First-principles data

At the r²SCAN level, Cd(Zn) in stannite-type CZTS (1 out of 4) shows a substitution energy of 0.47 eV. According to BEEF-vdW, Sc substituting for Hf (site 2 of 2) in Hf2AsP in R3m (1 in 26) (remark: doubtful: it includes the strain energy of another functional's geometry) has a substitution energy of -0.34 eV. At the r2SCAN+rVV10 level, Ga substituting for Te in SrTeO3 in P21/c (1 in 8) (remark: doubtful: it includes the strain energy of another functional's geometry) shows a substitution energy of 0.71 eV. According to r2SCAN+D3(BJ), Cu(Ta) in 2Ha-tantalum diselenide (1 out of 8) has a substitution energy of 3.11 eV.